Simulation summary

Compound  Space group  System  Functional  Remark  Result
tetragonal Ba$_{2}$ZnTe$_{2}$F$_{2}$  P$\bar{4}$m2  [001]–[100] shear strain: +2.25%  r2SCAN  -  E$_{strain}$ 1.305 meV per atom; shear stress τ 0.693 GPa
CuAl$_{2}$O$_{4}$ spinel  -  -  r2SCAN  -  total magnetic moment per atom 0.14 Bohr magnetons per atom
C15 TaV2  Fd-3m  -  LDA  -  mean density of states in a window of roughly ±0.2 eV centred on E$_{F}$ 1.416 states/eV per atom
hexagonal intermetallic BaPtZn  P6$_{3}$/mmc  -  r2SCAN  -  lowest Γ-point phonon frequency excluding acoustic modes (imaginary reported as negative) 48.33 cm⁻¹
orthorhombic barium radium selenide BaRaSe$_{2}$  Pmmn  2/2 SL  r2SCAN  -  formation energy from the elements -2.31 eV atom⁻¹
tetragonal barium lead tin telluride BaPb$_{2}$SnTe$_{4}$  P4/mmm  -  evGW0@PBEsol  -  calculated E$_{g}$ (direct) 0.827 eV
rhombohedral beryllium zinc telluride BeZn$_{3}$Te$_{4}$  R3m  -  PBEsol  without LO-TO splitting  highest phonon wavenumber at q = 0 (without LO–TO splitting) 467 cm⁻¹
hexagonal cesium zinc phosphide CsZnP  P6$_{3}$/mmc  -  PBEsol  -  average volume per atom 27.3 Å³ per atom